Calculated properties

According to r²SCAN ΔSCF on r²SCAN+rVV10 geometries, a surface Hf atom (bonded to 6 O, and to Cl of the adsorbate; 3.2 Å below the adsorbate-free surface's top heavy atom; one of 2 alike) beside reacted WCl6 (split into Cl5W (on Hf and O) and Cl (on Hf)) on amorphous HfO2 with 6.7 OH per nm² (coverage 0.84 per nm²) (remark: its lab check passed, but had no case like this; one small patch, and a learned potential made the glass; its calibration, in a metal, may not carry over; other products may be lower; less sure for a transition metal in a compound) has an EB(Hf 4f7/2) (adsorbate-free surface E_vac = 0, calibrated to one experimental line) of 21.23 eV.